formula	space group	system	functional	calculated energy gap [eV]
V2ZrPd4Ge2Si2	Immm	at the lattice parameters of Hf2ZrPd4Ge2Si2	r2SCAN	0.00
In3BN4	P-6m2	-	HSE06	0.00
LiF2H	R-3m	-	GW (G₀W₀@PBEsol)	12.66
Li4CuBr5	R3m	ε_[11-20] = -1%, uniaxial	r2SCAN	2.06
NaAs3O4I2	Amm2	under 4 GPa pressure	HSE06	1.15
C4H5N2O3P	P21/c	-	r2SCAN+D3(BJ)	2.99
YGaO3	P4mm	at the lattice parameters of BiGaO3	HSE06+D3	4.59
TlOBr	Pmmn	-	GW (G₀W₀@PBEsol)	1.21